Calculated properties

Calculations on the V_Ta[0] defect in sulvanite-type copper tantalum selenide (32-atom cell, from the pure elements) with SevenNet-l3i5 (machine-learned potential) yield a formation energy of 4.79 eV.
With WC, we obtain for a (101) surface slab of TiH2 (titanium dihydride) (about 8 Å thick, with Cl for the outermost H) a calculated band gap of 0.00 eV.
With GGA-PBEsol, we obtain for a (001) slab of Pt2GeSi (P2_1/c, #14) (7.3 Å film) a density of states within about 0.2 eV of the Fermi level of 0.360 states/eV per atom.
Calculations on the V_S[0] defect (next to 3 Pt) in PtSn2S4Se2 (P-3m1, #164) (36-atom cell) with LDA yield a calculated gap between filled and empty levels of 0.106 eV.
With PBE+D3(BJ), we obtain for a sheet of BiSbSTe2 (R3m) (1 layer) a mean electron effective mass of 0.10 electron masses.
Calculations on a (11-20) slab of NbSi3C4 (P3m1, #156) (4.7 Å film) with GGA-PBEsol yield a surface energy of 2.39 J/m².
Calculations on fcc nickel with GGA-PBEsol yield a net magnetic moment of 0.66 μB per atom. Experimentally, it has a saturation moment per atom of 0.6 μB (fcc).
Calculations on Pb2ZrTiO6 (I4mm) with HSE yield a calculated band gap of 3.64 eV.
Calculations on a (0001) slab of Ag3As (silver arsenide) (P6_3/mmc, #194) (4.8 Å film) with GGA-PBE yield a density of states within about 0.2 eV of the Fermi level of 0.335 states/eV per atom.
Calculations on SrCu2Sb2 (P4/nmm) with GGA-PBEsol yield a density of states within about 0.2 eV of the Fermi level of 0.314 states/eV per atom.
With MACE-MPA-0 (machine-learned potential), we obtain for Sc3Y2N5 (Immm, #71) a shear modulus (Hill average) of 143.0 GPa and a Young's modulus (Hill average) of 341.9 GPa.
Calculations on Mo2SSe3 (Pmn2_1, #31) with HSEsol yield a calculated band gap of 1.31 eV.